First-principles data

formula, symmetry, functional, lowest optical phonon at Γ (negative if imaginary) by a learned potential [cm⁻¹], highest phonon at Γ without the LO shift by a learned potential [cm⁻¹], lowest phonon among the waves that double the cell (negative if imaginary) by a learned potential [cm⁻¹], "most imaginary phonon (negative, or 0 if there is none) by a learned potential [cm⁻¹]", top of the phonon spectrum by a learned potential [cm⁻¹], mean phonon frequency by a learned potential [cm⁻¹]
Ca1 Co4 O5, Pbcn, "a learned potential, harmonic, on a structure that the potential relaxed and DFT didn't", 43, 581, 23, 0, 584, 317